Simulation summary

HfO2-on-SiO2 dielectric stack on the (001) surface of silicon, O atom (bonded to 2 Si at 1.64 Å with an angle of 149°; 1.6 Å from the defect's centre; at the Si/SiO2 interface at the channel's lower face) at a Si dangling bond (backed by two Si and one O) (charge 0; spin moment 1 μB; 0.5 Å into the Si from the Si/SiO2 interface at the channel's lower face) in a stack / HSE06 (remark: one small model of the interface) / net charge on O from ground-state IAO population analysis: -0.89 e
SiO2-covered Si(001) (model #3), O atom (bonded to 2 Si at 1.63 to 1.64 Å with an angle of 131°; 3.5 Å from the defect's centre; 1.7 Å into the Si from the interface) at a Si dangling bond (backed by three Si, a model of the Pb1 centre) (charge -1; 0.7 Å into the Si from the interface) in a stack / HSE06 (remark: one small model of the interface) / net charge on O from ground-state IAO population analysis: -0.92 e
orthorhombic HfO2(100) on amorphous Al2O3, O atom (bonded to 3 Al at 1.83 to 1.92 Å and 1 Hf at 2.38 Å; 0.8 Å into the amorphous Al2O3 from the interface) in a stack / HSE06 (remark: one small model of the interface) / net charge on O from ground-state IAO population analysis: -0.88 e
amorphous SiO2 on amorphous InGaZnO4 (model 2), O atom (bonded to 1 Si at 1.61 Å and 2 In at 2.17 to 2.22 Å; 0.5 Å into the amorphous InGaZnO4 from the interface) in a stack / HSE06 (remark: one small model of the interface) / net charge on O from ground-state IAO population analysis: -0.89 e
a-Al2O3-coated a-In3GaZn2O8, O atom (bonded to 1 Al at 1.80 Å, 1 Ga at 1.87 Å and 1 In at 2.20 Å; 0.2 Å into the amorphous Al2O3 from the interface) in a stack / HSE06 (remark: one small model of the interface) / net charge on O from ground-state IAO population analysis: -0.83 e
Al2O3 film on the Ga-terminated GaAs(001) substrate, O atom (bonded to 1 Al at 1.74 Å and 2 Ga at 1.94 to 1.96 Å; at the interface) in a stack / HSE06 (remark: one small model of the interface) / net charge on O from ground-state IAO population analysis: -0.81 e
SiO2 on Si0.75Ge0.25(110) pseudomorphic to Si, O atom (bonded to 2 Si at 1.61 to 1.62 Å with an angle of 153°; 2.5 Å from the defect's centre; 4.9 Å into the amorphous SiO2 from the interface) at an O vacancy (charge 0; 5.5 Å into the amorphous SiO2 from the interface) in a stack / HSE06 (remark: one small model of the interface) / net charge on O from ground-state IAO population analysis: -0.92 e
Al2O3 on Ge(001), O atom (bonded to 3 Al at 1.75 to 2.17 Å; 5.4 Å into the amorphous Al2O3 from the interface) in a stack / HSE06 (remark: one small model of the interface) / net charge on O from ground-state IAO population analysis: -0.91 e